DFT (PBEsol) run on Co₆Ga₅Al [#65] finished: minimum optical phonon frequency ω_min at the Γ point (imaginary modes negative) = 116.6 cm^-1